compound	space group	case	lab value	functional	remark	result
CTe2	P42/mnm, #136	-	-	HSE06+D3	doubtful: two programs disagree under rVV10	calculated band gap 1.67 eV
TiRu2Al5	Pmmm	-	-	rMS-RPBEl	-	DOS near EF (about ±0.2 eV) 0.310 states/eV per atom
W	Pm-3n, #223	uniaxial strain ε = +1% along [111]	-	OFR2	doubtful: the average over energy may be far from the value at the Fermi level itself, and can even change the other way	DOS near EF (about ±0.2 eV) 0.353 states/eV per atom
Fe4IrRhSi2	P-4m2	-	-	PET-OMat-S (machine-learned potential)	-	bulk modulus B 208 GPa
Pb3SnSe4	I4/mmm, #139	-	-	HSE12s	doubtful: the gap is so narrow that the bands may be crossed or inverted	calculated band gap 0.14 eV
Ti8Mn3Ag	P4/mmm, #123	-	-	PET-OMat-S (machine-learned potential)	-	isotropic shear modulus μ (Hill approximation) 36.43 GPa; Hill Young's modulus EH 99.72 GPa; elastic constant C11 239.5 GPa; elastic constant C12 74.80 GPa; elastic constant C13 87.08 GPa; elastic constant C33 172.2 GPa
In4GaN5	I-4	-1.2% biaxial strain in the (001) plane	-	PET-OMat-S+D3(BJ) (machine-learned potential)	-	volume per atom 14.7 Å³/atom
Ba3ZrTiRuO9	Amm2	-	-	PBEsol	-	volume per atom 13.2 Å³/atom
ilmenite-type ZnSiO3	R-3, #148	-	-	LAK	-	calculated minimum direct energy gap 5.125 eV
Sr3Lu2O5Te	P4/mmm, #123	-	-	PBEsol	-	electron effective mass m* 0.34 m0
RbRhSe2	R-3m, #166	-	-	TASK	-	hole conductivity effective mass (directional harmonic mean) 1.034 m0
Sc3ZrIr2Rh2	P4mm, #99	-	-	r²SCAN	-	calculated band gap 0.00 eV
NbMoPt6	P4/mmm, #123	(001)-plane biaxial strain: -1.5%, cell clamped out of plane	-	PBEsol+DMFT	-	calculated band gap 0.00 eV
C7H5P	Pc, #7	0.5 GPa	-	HSE06+D3	-	calculated minimum direct energy gap 4.036 eV
Ba4SbI5	Immm	-	-	PBEsol	-	electron effective mass m* 0.42 m0
ZrS3	P21/m, #11	ε = -2.25% along [001], all other strain components zero	unstrained ZrS3 (ZrSe3 type, P21/m): smallest direct gap = 2.57 eV (single crystal, E perpendicular to b, optical absorption)	SCAN0	-	calculated minimum direct energy gap 3.009 eV